C12H8F2N2 [P2_1/c, no. 14] / r2SCAN+rVV10 / electron density of states mass 7.6 m_e / effective density of conduction states at 300 K 5.3e+20 per cm³ / distance to the next conduction band 0.00 eV / hole mass 5.6 m_e / hole density of states mass 12 m_e / effective density of valence states at 300 K 1e+21 per cm³
Na5SiAs3 [P2_1/c, no. 14] / r2SCAN / nearest neighbours (Si–As) 2.36 Å / nearest neighbours (Na–As) 2.92 Å
CuMn2(PO4)3 [P-1, no. 2] / r2SCAN+U shifted to the HSE06 gap / refractive index at 589 nm (at 44° from b) 2.02 / refractive index at 589 nm (at 11° from c) 2.10 / refractive index at 589 nm (at 30° from a) 2.14
Ca8NiAu2 [C2/m, no. 12] / r2SCAN / interband ε2 (0.5 eV) 69 / interband ε2 (0.75 eV) 43 / interband ε2 (1 eV) 28 / interband ε2 (1.25 eV) 21 / interband ε2 (1.5 eV) 15 / interband ε2 (2 eV) 8.6
HfGeAs [P4/nmm, no. 129] / r2SCAN / mean Bader basin volume (Hf) 13.6 Å³ / mean Bader basin volume (Ge) 18.9 Å³ / mean Bader basin volume (As) 22.9 Å³
Ti3Ir4Zn [Pmma, no. 51] / r2SCAN / permittivity at 633 nm (ε1) 11 / permittivity at 633 nm (ε2) 26
Ba2RhZrO6 [Fm-3m, no. 225] / r2SCAN / plasma frequency 1.78 eV / rms Fermi velocity 2.04 ×10⁵ m/s / resistivity times mean free path 33.1 ×10⁻¹⁶ Ω m² / spin polarisation of current -100 %
Mg2In2Te5 [P-3m1, no. 164] / r2SCAN+rVV10 / shear modulus 14.9 GPa / Young's modulus 38.3 GPa / Poisson ratio 0.29 / density 5.24 g/cm³ / hydrostatic bulk modulus 29.5 GPa / universal anisotropy index 0.59
BaYF5 [C2/c, no. 15] / r2SCAN / distance to the next valence band 0.06 eV
Ni3InSn5 [P6/mmm, no. 191] / r2SCAN / permittivity at 633 nm (ε1) -17 / permittivity at 633 nm (ε2) 23
MgZrIr [Pnma] / r2SCAN / mean interband ε2 from 800 to 2500 nm 26
Y2VO4(PO4) [I-4m2] / r2SCAN / shear modulus 56.6 GPa / Young's modulus 150 GPa / Poisson ratio 0.32 / density 4.23 g/cm³ / hydrostatic bulk modulus 138 GPa / universal anisotropy index 2.8
Ca3Ni2Sn3 [Cmcm, no. 63] / r2SCAN / absorption of a small sphere in water (400 to 700 nm) 21 μm²/μm³ / absorption of a small sphere in water (700 to 1350 nm) 7.8 μm²/μm³
CaV3O8 [C2/m, no. 12] / r2SCAN+U / electron mass (along b) 1.0 m_e / electron mass (along a) 1.6 m_e / electron mass (along c) 17 m_e
Y6Pd2Si [P-62m, no. 189] / r2SCAN / states at the Fermi level per eV per atom of its element (Y 4d) 0.59 / states at the Fermi level per eV per atom of its element (Pd 4d) 0.089 / states at the Fermi level per eV per atom of its element (Si 3p) 0.22
ordered BaAu2Ge1.5Si0.5 [P-4m2, no. 115] / r2SCAN / calculated band gap 0.00 eV
Y6Ru5Ag [Immm, no. 71] / r2SCAN / electrons per atom (filled shells, Y 4d) 2.0 / band centre from the Fermi level (filled shells, Y 4d) -1.82 eV / electrons per atom (filled shells, Ru 4d) 7.5 / band centre from the Fermi level (filled shells, Ru 4d) -1.48 eV / electrons per atom (filled shells, Ag 4d) 9.7 / band centre from the Fermi level (filled shells, Ag 4d) -5.37 eV
Ba2SrSb2 [P21/c], 121Sb Mössbauer spectrum / r2SCAN+rVV10 / mean isomer shift against InSb 1.13 mm/s
Cu5Mn2O2(PO4)4 [C2, no. 5] / r2SCAN+U / electron mass (along b) 4.2 m_e
AgBiMnCl6 [P-31c, no. 163] / r2SCAN+U+rVV10 / electron density of states mass 1.4 m_e / effective density of conduction states at 300 K 4.3e+19 per cm³ / distance to the next conduction band of its spin 0.03 eV / hole mass 3.1 m_e / hole density of states mass 4.9 m_e / effective density of valence states at 300 K 2.7e+20 per cm³
SrPt2 [Fd-3m, no. 227] / r2SCAN / interband ε2 (3 eV) 9.0 / interband ε2 (5 eV) 7.5
Ca3Cu2Au9 [Immm] / r2SCAN / field gradient Vzz (Cu) 2.78 ×10²¹ V/m² / field gradient's asymmetry (Cu) 0.68 / quadrupole coupling size (Cu) 14.8 MHz / highest NQR line (Cu) 7.94 MHz
K3NdHo2S6 [C2/m, no. 12] / r2SCAN+rVV10 (remark: 4f levels left out) / energy above hull 5 meV/atom / density 4.19 g/cm³
SrRhSb [P2_1/c, no. 14] / r2SCAN+rVV10 / bulk modulus 57 GPa